Calculated properties

| Compound | Space group | Functional | Shear modulus [GPa] | Modulus of elasticity in tension [GPa] |
|---|---|---|---|---|
| trigonal PbThCl6 | P-31c, #163 | r²SCAN+rVV10 | 8 | 21 |
| cubic K3Li4Ba4Zn4InF24 | P-43m, #215 | r²SCAN | 36 | 92 |
| Hf12Re5Os4Au5 | C2/m | r²SCAN | 56 | 154 |
| orthorhombic Ni9Al6Si10 | Imm2, #44 | r²SCAN | 90 | 228 |
| rhombohedral Tl3HgRu4O14 | R-3m, #166 | r²SCAN | 82 | 211 |
| orthorhombic disodium oxide (Na2O) | Pnma, #62 | r²SCAN | 22 | 58 |
| YGa2Al | P-3m1 | r²SCAN | 47 | 116 |
| orthorhombic KPb5ScO12 | Pnma, #62 | r²SCAN+rVV10 | 40 | 104 |
| Cs2CoO2 | I4/mmm | r²SCAN+rVV10 | 10 | 28 |
| orthorhombic KSi3As3 | Pbam, #55 | r²SCAN | 21 | 51 |
| hexagonal Pt2Te | P6_3/mmc, #194 | r²SCAN | 47 | 128 |
| tetragonal Zr12Co15Al32 | P4/mmm, #123 | r²SCAN | 101 | 243 |
| triclinic Ca12Ga11Si12AsN36 | P1, #1 | r²SCAN | 84 | 216 |
| orthorhombic WReAlSi3 | Amm2, #38 | r²SCAN | 189 | 446 |
| tetragonal Fe5Ge2B | I4/mcm, #140 | r²SCAN | 66 | 170 |
| orthorhombic Ca2NiO4 | Cmce, #64 | r²SCAN | 61 | 161 |